First-principles data

gaseous CF3SF5⁻, doublet, anion of: trifluoromethylsulfur pentafluoride by ωB97X-D3(BJ) → C-F bond length 1.336 Å, S-C distance 1.924 Å, shortest S-F bond length 1.670 Å, longest S-F bond length 1.976 Å
C (space group Fd-3m), Au migration by the interstitial mechanism, path: the lowest for long-range travel, charge +1 by PBEsol → migration barrier 4.85 eV
clean (010) face of orthorhombic NiSi (Pnma, shortest axis b), C atom (in CH3; bonded to 3 H, and to Si of the surface) of reacted AlMe2(OiPr) (split into C4H10AlO (on Ni and Si) and CH3 (on Si)), coverage = 0.44/nm2 by RPBE ΔSCF on r2SCAN+rVV10 geometries (remark: its lab check passed, but had no case like this; the thin slab distorts; the surface is metastable, as it has a lower form; other products may be lower) → core-level C 1s binding energy (from the Fermi level, calibrated to one measured line) 283.64 eV
bare RuAl(110), Cl atom (in CH3AlCl; bonded to Al, and to Ru of the surface) of reacted AlMeCl2 (split into CH3AlCl (on Ru) and Cl (on Al and Ru)), coverage 1.00 per nm² by RPBE ΔSCF on r2SCAN+rVV10 geometries (remark: not checked against measurements; other products may be lower) → core-level Cl 2p3/2 binding-energy shift (relative to Cl bonded to Al in gaseous AlMeCl2, after adding the adsorbate-free surface's work function) -2.53 eV
pristine Ru(0001), reaction MoCl5 → MoCl4* + Cl* at a full inhibitor layer of butanethiol (bound by BuSH → C4H9S* + ½ H2; 5.7 per nm²), supercell area of 1.57 nm² by r2SCAN+rVV10 (remark: the inhibitors move aside, over an unknown barrier) → reacting Mo-Cl distance at the transition state 2.99 Å, reacting Cl-Ru distance at the transition state 2.42 Å
amorphous SiO₂ with 4.1 OH/nm², reaction [C4H12NSi]* + Mo(C6H6)2 → [C4H12NSi]Mo(C6H6)* + C6H6 at a full inhibitor layer of bis(dimethylamino)dimethylsilane (bound by SiMe2(NMe2)2 + H* → SiC4H12N* + C2H7N; 2.1 per nm²), 1.45 nm² supercell, gas pressure 10 Pa by transition-state theory on r2SCAN+rVV10 (remark: not checked against measurements; from a constrained structure, not a true saddle; one patch of a glass that a learned potential made; the slab has a lower form; with estimated vibrations) → Arrhenius activation energy of the reaction from the adsorbed state (250 °C) 1.75 eV, log10 of the prefactor of the reaction from the adsorbed state in s⁻¹ (250 °C) 12.0, log10 of the rate constant of the reaction from the adsorbed state in s⁻¹ (250 °C) -4.8
low-density amorphous InGaZnO₄ (4.75 g/cm³), H atom (neighbours In at 1.75 Å (which has 4 O); nearest O at 2.77 and 2.84 Å) at interstitial H (charge -1; as H on metal; nearest metals In at 1.7 Å, Ga at 2.8 Å, Ga at 3.5 Å and Zn at 3.7 Å) by r²SCAN (remark: such values missed their lab check, which had only other elements; a learned potential made the glass; usually not the lowest form at this charge) → quadrupole coupling C_Q of ²H 0.054 MHz, field-gradient asymmetry η 0.06
gaseous LiI, name: lithium iodide by ωB97X-D3(BJ) → Hirshfeld charge on the Li atom 0.51 e, Hirshfeld charge on the I atom -0.51 e